| formula | space group | functional | remark | alloy formation energy referenced to the R-3m phases of antimony and arsenic [meV atom⁻¹] |
|---|---|---|---|---|
| Sb3As | R3m | LDA | doubtful: the cell and its end members may not have kept one structure | 6.865 |